First-principles data

Within PBEsol, LiCdInTeSe2 (space group P1) (remark: doubtful) is found to have a static dielectric constant ε0 of 10.

Li2CdSiTeSe3 (space group Cm) was studied in PBEsol, where its static dielectric constant ε0 equals 9.

Within PBEsol, Na4OBr2 (space group I4/mmm) is found to have a static dielectric constant ε0 of 9.

Zn3Si2GeC3S3 (space group P31m) was studied in PBEsol, where its static dielectric constant ε0 equals 11.

Lu4S5O3 (space group Cm) was studied in r²SCAN+D4, where its static dielectric constant ε0 equals 14.

Within PBEsol, calcium magnesium niobium nitride (CaMg3Nb2N6) (space group P1) is found to have a static dielectric constant ε0 of 36.

Within r²SCAN+D4, potassium rubidium bromide (KRb5Br6) (space group Cm) is found to have a static dielectric constant ε0 of 5.

francium yttrium lutetium sulfide (Fr3YLu2S6) (space group C2/m) was studied in PBEsol, where its static dielectric constant ε0 equals 14.

lithium vanadium selenide (LiVSe2) (space group R3m) was studied in PBEsol (remark: doubtful), where its static dielectric constant ε0 equals 21.

Within PBEsol, Rb2KNaCu2As2 (space group Pm) (remark: doubtful) is found to have a static dielectric constant ε0 of 13.

strontium gallium niobium oxide (Sr2GaNbO6) (space group I4/m) was studied in PBEsol, where its static dielectric constant ε0 equals 30.

Within r²SCAN+D4, beryllium cadmium zinc sulfide (BeCdZn2S4) (space group Cm) is found to have a static dielectric constant ε0 of 9.

CsMgBi (space group P4/nmm) was studied in PBEsol (remark: doubtful), where its static dielectric constant ε0 equals 15.

Within PBEsol, MgZrRhIn intermetallic (space group F-43m) (remark: doubtful) is found to have a static dielectric constant ε0 of 40.

Within PBEsol, CaAlGeO4F (space group C2/c) is found to have a static dielectric constant ε0 of 10.

Within r2SCAN, scandium gallium aluminum nitride (ScGaAl2N4) (space group Pm) is found to have a static dielectric constant ε0 of 10.